Computed values

## 2H-tungsten disulphide, pair made of a C atom occupying a S lattice site and a Mo atom occupying a W lattice site, 2H polytype, at the measured lattice, charge 0, atom: W with 1 C at 2.02 Å and 5 S at 2.41 to 2.43 Å, 2.0 Å from the defect
DFT (r2SCAN) results
Bader charge of W (ground state): 1.46 e
change in the Bader charge of W (from the perfect crystal): 0.08 e